| Compound | System | Functional | Remark | Segregation energy (from the interior of TiN) [eV] |
|---|---|---|---|---|
| W in place of Ti at the interface of TiN(001) on In0.5Ga0.5As(001) | 0.72×10¹⁴ per cm² | r2SCAN | the contact is strongly strained; an idealized interface; this method failed its lab check on Si and Ge | -0.51 |